DFT results

Li4Sr3Si2N6 (C2/m) / HSE06 / calculated E_g (direct): 3.23 eV / calculated fundamental gap including spin–orbit effects: 3.21 eV